First-principles data

## isolated slab with 6 metal-atom layers built from bulk ferroelectric Pca21 ZrO₂ in the (111) orientation, polar axis c, 1×2 cell, with 2 × (OH⁻ added on the positive face and H⁺ added on the negative face), doped with 2 Al for Zr and 1 O vacancy per 92 Å² cell, dopants in the middle layers
r2SCAN+rVV10 results
remark: not checked against measurements
average change in bond vectors upon doping, cation layer 1 counted from the polarization-positive face: 0.05 angstrom
average change in bond vectors upon doping, cation layer 2 counted from the polarization-positive face: 0.13 angstrom
average change in bond vectors upon doping, cation layer 3 counted from the polarization-positive face: 0.29 angstrom
average change in bond vectors upon doping, cation layer 4 counted from the polarization-positive face: 0.08 angstrom
average change in bond vectors upon doping, cation layer 5 counted from the polarization-positive face: 0.02 angstrom
average change in bond vectors upon doping, cation layer 6 counted from the polarization-positive face: 0.01 angstrom